formula, space group, theory, remark, E_form [eV/atom]
NiCuAl, P3m1, WC, -, -0.22
MoRe3, P-6m2, PBE, -, 0.12
In4Ga2P3Sb3, P3m1, PBE, -, -0.11
CeIrAs, P63/mmc, PET-OMat-S (machine-learned potential), -, -1.01
BAlN2, P-4m2, r2SCAN, doubtful: it includes the strain energy of another functional's geometry, -1.10
WReO6, Pmma, r2SCAN+rVV10, doubtful: it includes the strain energy of another functional's geometry, -1.90
A15 Nb3Ga, -, WC, doubtful: it includes the strain energy of another functional's geometry, -0.18
Fe4PtNi5, P2/m, PBEsol, -, -0.05